Compound	Symmetry	Case	Method	Remark	Result
tetragonal Ni2Fe(110)	I4/mmm	8.7 Å film	PBEsol	-	magnetic moment 1.35 μB per atom
monoclinic AlInCu2O4	C2/m	neutral Cu vacancy defect (site 1 of 3), 32-atom cell	r²SCAN+rVV10	-	net spin moment of the cell 1 μB; largest spin moment on one atom 0.173 μB
monoclinic W7FeB4	C2/m	close pair	HSE06	-	density of states within about 0.4 eV of the Fermi level 0.344 states/eV per atom; spin polarisation near the Fermi level -8.53 %; net spin moment of the cell 5.219 μB; largest spin moment on one atom 3.052 μB
Cu2SnBr6	R-3	-	PET-OMAD-S+D3(BJ) (machine-learned potential)	-	volume 24.6 Å³ per atom
tetragonal InZnY2(110)	P4/mmm	7.6 Å film	PET-MAD-S 1.6 (machine-learned potential)	-	surface energy 1.10 J/m²
rhombohedral Mo3S3I	R-3	neutral S self-interstitial, 28-atom cell, from the pure elements	r2SCAN	-	formation energy 2.05 eV
Pb2CGe	R3m	-	PET-OMat-S (machine-learned potential)	-	volume 26.1 Å³ per atom
hexagonal GaPt2La(10-10)	P63/mmc	15.2 Å film	HISS	-	work function 3.64 eV
monoclinic AlGa3In2As6	P2	Sn atom occupying a Ga lattice site (site 1 of 2), 1 in 6	HSE06	doubtful: it includes the strain energy of another functional's geometry	substitution energy 1.60 eV
tetragonal Zn5SeTe4	I-4m2	-	vdW-DF2	doubtful: it includes the strain energy of another functional's geometry	formation energy -0.51 eV per atom
tetragonal Pt2MnTa	P4/mmm	neutral Mn vacancy defect, 32-atom cell, from the pure elements	SevenNet-0 (machine-learned potential)	doubtful: it relaxed to a cell whose proportions differ from the given one's by over 8%	formation energy 1.29 eV
rhombohedral Nb2Ti2C3N(11-20)	R-3m	4.6 Å film	HSE06	-	density of states within about 0.2 eV of the Fermi level 0.334 states/eV per atom
hexagonal Ni3Ti3Ge2Si(10-10)	P-62m	10.7 Å film	HSE06	-	work function 3.67 eV
hexagonal SnPd2Y	P63/mmc	neutral Pd self-interstitial, 32-atom cell	r²SCAN+SOC	-	density of states within about 0.4 eV of the Fermi level 0.473 states/eV per atom
hexagonal Ni3ZrGe2	P63/mmc	neutral Ni vacancy defect (7-fold site), 36-atom cell	HSE06	-	density of states within about 0.4 eV of the Fermi level 0.460 states/eV per atom
triclinic Zn4STe3	P1	neutral Te vacancy defect (site 1 of 3), 32-atom cell	r2SCAN	-	calculated widest gap near the Fermi level 1.437 eV; calculated gap between filled and empty levels 1.437 eV